Within r2SCAN+rVV10, Rb2CdBr4 in I4/mmm (remark: doubtful) is found to have a mh* (harmonic average over directions) of 1.087 m_e. Within DFT (PBEsol), LaFe2SiP in I4mm is found to have a calculated energy gap of 0.0 eV. NaLiTeO4 in I-4 (uniaxial strain ∥ [110]: +1.6%) was studied in GW (G0W0 from HSE06), where its calculated energy gap equals 6.9 eV. Hg2Cd4SeTe5 in P3m1 was studied in B3PW91, where its calculated energy gap equals 0.7 eV. CaPdAl6 in P4/mmm (-1.6% (001) biaxial strain) was studied in SG4, where its V/N equals 19 Å³/atom. Within r2SCAN meta-GGA, Sb3Se2 in R-3m (-2.4% (0001) biaxial strain) (remark: without LO-TO splitting) is found to have a maximum zone-center phonon frequency (no LO-TO splitting) of 198 1/cm. Within r2SCAN meta-GGA, TaZnGe2 in P4/mmm is found to have a calculated energy gap of 0.0 eV. Within DFT (PBEsol), Ti6AgIn in Pm-3 is found to have a density of electronic states g(E) within roughly 0.4 eV on either side of the Fermi level of 1.186 states/eV per atom, a Hill-averaged shear modulus GH of 63.48 GPa, an E_Hill of 162.6 GPa, a stiffness matrix element C11 of 231.3 GPa, a stiffness matrix element C12 of 69.87 GPa and a stiffness matrix element C44 of 54.04 GPa. MoCo in P4/mmm (+2% (001) biaxial strain) was studied in r2SCAN meta-GGA, where its a equals 2.678 Å, its c equals 3.616 Å, its mass density equals 9.921 g/cm³, its average nearest-neighbor distance ⟨dNN⟩ equals 2.618 Å, its shortest Mo–X distance (X in the first shell) equals 2.618 Å and its longest Mo bond length in the first coordination shell equals 2.678 Å. Within vdW-DF-C09, In7Zn2 in P-31m is found to have a minimum optical phonon frequency ω_min at the Γ point (imaginary modes negative) of -37.00 1/cm. Within r2SCAN meta-GGA, BaSrPdAl in R3m is found to have a density of electronic states g(E) within roughly 0.2 eV on either side of the Fermi level of 0.952 states/eV per atom, an average vF of 3.185 10⁵ m/s, an isotropically averaged Drude plasma energy of 3.201 eV, a ħω_p,ab of 3.676 eV, a c-axis unscreened plasma energy of 1.925 eV and an orientation-averaged ρλ product of 19.55 10⁻¹⁶ Ω m². Within DD-PBE0, ordered ZnS0.5Te0.5 in P-4m2 (uniaxial strain ∥ [001]: +0.8%) is found to have a calculated minimum direct band gap of 1.765 eV.